Computed values

Bi2Sb2Se3Te2S (No. 6)
functional: PBEsol+D3(BJ)
remark: doubtful: it includes the strain energy of another functional's geometry
enthalpy of mixing ΔH_mix from the Pm end members Bi2Sb2Se3Te3 and Bi2Sb2Se3S3: -21.00 meV/atom